Calculated properties

HfNb$_{3}$Se$_{6}$ (space group R$\bar{3}$, no. 148)
functional: HSE06
calculated smallest direct gap: 1.149 eV